Sn3Pb3SeSTe4 (space group Pm, monoclinic), m/n superlattice, m = 1, n = 1
functional: HSE06
average bond length from S to its 6 closest atoms: 3.052 Å
average bond length from Se to its 6 closest atoms: 3.098 Å